Computed values

[transition-state theory on rev-vdW-DF2//r2SCAN+rVV10] bare Ru(0001), reaction [C2H2N3]H* + Hf(NMe2)4 → [C2H2N3]Hf(NMe2)3* + HNMe2 (Hf(NMe2)4 = tetrakis(dimethylamido)hafnium) at a full inhibitor layer of 1,2,4-triazole (bound by triazole → C2H3N3*; 3.8 per nm²), less one molecule per cell,, 1.57 nm² cell, gas at 10 Pa (remark: not checked against measurements; from a constrained structure, not a true saddle; the separated products may be too high; the top may be a constrained point on the way into the layer; with estimated vibrations): base-10 logarithm of the per-site net rate in s⁻¹ at 150 °C, assuming no competing reactions = 1.7, base-10 logarithm of the per-site net rate in s⁻¹ at 250 °C, assuming no competing reactions = 0.2, base-10 logarithm of the per-site net rate in s⁻¹ at 350 °C, assuming no competing reactions = -0.8
[transition-state theory on ωB97M-V//r2SCAN+rVV10] OH-terminated amorphous HfO2 (6.7 OH nm⁻²), reaction [C11H19O2]* + HfCl4 → Cl* + [C11H19O2]HfCl3* at a full inhibitor layer of 2,2,6,6-tetramethyl-3,5-heptanedione (enol) (bound by Hthd + OH* → C11H19O2* + H2O; 1.7 per nm²), 1.19 nm² cell, gas at 10 Pa (remark: not checked against measurements; an unconfirmed saddle; in the adsorbed product the ligand only bridges to the surface; one patch of a glass that a learned potential made; the product can fall back, so it assumes a further step that takes 1 s; with estimated vibrations): base-10 logarithm of the per-site net rate in s⁻¹ at 150 °C, assuming no competing reactions = 2.9, base-10 logarithm of the per-site net rate in s⁻¹ at 250 °C, assuming no competing reactions = -0.2, base-10 logarithm of the per-site net rate in s⁻¹ at 350 °C, assuming no competing reactions = -2.3